Simulation summary

wurtzite Al0.75Sc0.25N with Lu on 8.33% of the cation sites, stress-free, one quasi-random Al32Sc12Lu4N48 cell
functional: HSE06
stiffened longitudinal acoustic velocity along c: 8.12 km/s

unsupported MgO(100) film (NaCl structure, Fm-3m, 8 cation layers), 2×2 cell, with 1 × (O replaced by 2 F) on each face per 35 Å² cell
functional: PBEsol on r²SCAN+rVV10 geometries
remark: not checked against measurements
specific surface energy (mean of both faces, relative to the crystal and free HF and H2O at 0 K): 0.5 J/m^2
energy relative to the bulk rock salt (Fm-3m) phase and free HF and H2O at 0 K: 66.3 meV per cation
substitution energy per O replaced with 2 F, relative to the clean slab, with HF as reactant and H2O as by-product (negative if exothermic): -1.129 eV
abs(E_vac(top face) − E_vac(bottom face)): 0.00 eV

reaction TiCl* → Ti* + Cl* on Si/Ti-terminated C54-TiSi2(131) (axes a < b < c)
functional: rev-vdW-DF2
length of the breaking Ti-Cl bond in the transition state: 5.00 Å
modulus of the imaginary harmonic frequency of the transition structure on a rigid slab: 29 cm-1
net atomic Bader charges summed over the adsorbate in the transition state: 0.29 e
ΔE_ZPE‡ for the forward reaction: -0.01 eV

O-site vacancy in 1:5 In:Zn amorphous oxide (cation atomic ratio), 150-atom model no. 4, EF = E_CBM, chemical potential from ½O2
functional: HSE06 (relaxed in HSE06)
remark: a learned potential made the glass; not checked against measurements; corrected for the glass's own relaxation
E_form (q = +2, most stable site): 1.77 eV
E_form (q = 0, most stable site): 2.75 eV

m-hafnium dioxide, nearest-neighbor H_i–Si_Hf pair, charge +1, atom: Hf with 7 O at 2.02 to 2.47 Å, 3.1 Å from the defect
functional: r2SCAN
Hf Bader charge q (ground state): 2.66 e
Hf Bader charge variation ΔQ with respect to the perfect lattice: 0.01 e

niobium(III) nitride (NbN) (#187), W_Nb
functional: optB86b-vdW on r²SCAN geometries
remark: not checked against measurements
dissolution energy of W with elemental bulk W and Nb as reference states: 1.40 eV

free-standing θ-Al2O3(-201) slab (C2/m) with 10 cation layers, indexing cell: 11.8 × 2.9 × 5.6 Å, adsorbates: none
functional: r²SCAN on r²SCAN+rVV10 geometries
remark: not checked against measurements
specific surface energy (mean of both faces): 1.4 J/m^2
energy relative to the bulk α (corundum, R-3c) phase: 237.6 meV per cation
energy of the crystal that it was cut from relative to the bulk α (corundum, R-3c) phase: 54.6 meV per cation
abs(E_vac(top face) − E_vac(bottom face)): 0.00 eV

the reaction Ti(N(CH3)2)2(NH2)Cl* → Ti(N(CH3)2)2(NH)Cl* + H* on N/Ti-terminated TiN(100)
functional: rev-vdW-DF2
remark: this method puts whole depositions too far uphill
energy change of the surface reaction, each species adsorbed on its own: 0.47 eV